{"formula": "CsZnAs", "sg": "P-6m2", "case": "(11-20) surface, 6.3 Å film", "xc": "r2SCAN+SOC", "electron affinity [eV]": 2.2}
{"formula": "AgCu₂TiS₄", "sg": "No. 121", "case": "Br atom occupying a S lattice site (BrS), 1 in every 16 substituted", "xc": "PBEsol", "substitution energy [eV]": -0.6}
{"formula": "Mn₃Fe₈Si₅", "sg": "No. 221", "case": "neutral Si on the Fe site (SiFe), 32-atom supercell, referenced to the pure elements", "xc": "PET-OMat-S (machine-learned potential)", "formation energy [eV]": 1.6}
{"formula": "FeB₄", "sg": "No. 194", "case": "Al atom occupying a B lattice site (AlB) (7-fold site), 1 in every 32 substituted", "xc": "PBEsol", "substitution energy [eV]": 2.3}
{"formula": "Sc2MoSi2", "sg": "P4/mbm", "case": "(100) surface, 10.0 Å film", "xc": "PBEsol", "density of states within about 0.2 eV of the Fermi level [states/eV per atom]": 0.810}
{"formula": "V₃Mn₂Co", "sg": "No. 123", "case": "neutral Mn vacancy (Vac_{Mn}), 24-atom supercell, referenced to the pure elements", "xc": "PBEsol", "formation energy [eV]": 2.5}
{"formula": "RaRhF₆", "sg": "No. 166", "case": "(112̄0) slab, 11.4-Å-thick slab", "xc": "HSE06", "magnetic moment [μB/atom]": 0.1}
{"formula": "MgLaRu₂Ge₂", "sg": "No. 99", "xc": "r²SCAN", "density of states within about 0.4 eV of the Fermi level [states/eV per atom]": 0.388}